Computed values

## sodium cadmium tin telluride Na$_{2}$CdSnTe$_{4}$ in I$\bar{4}$, No. 82
r²SCAN+rVV10 results
bulk modulus B: 19 GPa

## SiSe$_{2}$ (silicon diselenide) in I$\bar{4}$2d, No. 122
r2SCAN results
bulk modulus B: 25 GPa